Calculated properties

SrPb₂P₂ (space group R3̄m) / r2SCAN+rVV10 / hole effective mass in the ab plane 0.35 m_0 / effective mass of holes in the c direction 0.21 m_0
C10H10O4S2 (space group P-1) / r2SCAN+rVV10 / hole eff. mass (16° from [011̄]) 0.86 m_0 / hole eff. mass (11° from [011]) 2.2 m_0 / effective hole mass along a direction tilted 4° from the normal to the b–c plane 10 m_0